Computed values

crystal	space group	system	theory	remark	result
WCr2PtN	No. 123	Vac_W^{0} defect, 40-atom simulation cell	DFT-PBEsol	-	electronic density of states near the Fermi level (within about 0.4 eV) 0.898 states/eV per atom; cell spin magnetic moment 0.001 μ_B; largest atomic spin magnetic moment 1.133 μ_B
Ba2RuAlO6	No. 225	-	LDA (VWN)	not the ground state	electronic density of states near the Fermi level (within about 0.4 eV) 0.381 states/eV per atom; electron spin polarization in an energy window around EF 10.49 %; largest atomic spin magnetic moment 1.274 μ_B